According to HISS, Al27Cu2Ni16 (R3m) (far pair) (remark: doubtful: it includes the strain energy of another functional's geometry) has an E_int of the pair (< 0 for attraction) of 0.017 eV.
According to CHGNet 0.3.0 (machine-learned potential), Sc4Al4SO11 (P1) (far pair) has an E_int of the pair (< 0 for attraction) of -0.278 eV.
According to HISS, Ti2Cu2Al11Ga (P1) (far pair) (remark: doubtful: it includes the strain energy of another functional's geometry) has an E_int of the pair (< 0 for attraction) of -0.142 eV.
According to HSEsol, Hf2Zr16Zn3N3 (P1) (middle pair) (remark: doubtful: it includes the strain energy of another functional's geometry) has an E_int of the pair (< 0 for attraction) of 0.054 eV.
At the PBEsol level, K5SrNa2Ag4As4 (P1) (middle pair) (remark: doubtful: the reference from which the result counts may be unsound) shows an E_int of the pair (< 0 for attraction) of -0.001 eV.
According to HSE06, Rh4LiSn7 (C2/m) (close pair) (remark: doubtful: it includes the strain energy of another functional's geometry) has an E_int of the pair (< 0 for attraction) of 0.222 eV.
At the r2SCAN level, Mg6La3Zn3AsP8 (P321) (far pair) (remark: doubtful: the cell, or its vacuum, may be too small for this result) shows an E_int of the pair (< 0 for attraction) of -0.005 eV.
According to PET-OMAD-S (machine-learned potential), Ta16Ru2C9 (R3m) (far pair) has an E_int of the pair (< 0 for attraction) of -0.062 eV.